Q: What does HSE give for zinc(II) oxide (Pnma)?
A: The cell parameter a is 11.36 angstrom, the cell length b is 3.300 angstrom, the c is 5.237 angstrom, the mass per unit volume is 5.508 g/cm³, the mean NN distance is 1.944 angstrom and the separation of the closest pair of atoms is 1.942 angstrom.
Measurements on ZnO (zincite, P63mc) find a density of 5.66 g/cm³ (293 K).